DFT results

La2SnO (space group C2/c) by HSEsol → net magnetization 0.0 μ_B/atom
BeTeO4 (space group I-4) by r²SCAN → net magnetization 0.0 μ_B/atom